Computed values

DFT-r2SCAN run on orthorhombic TiNbRu3Ga (space group Amm2, No. 38), +3% uniaxial strain along [001] (remark: without LO-TO splitting) finished: highest optical phonon frequency at Γ = 272 cm^-1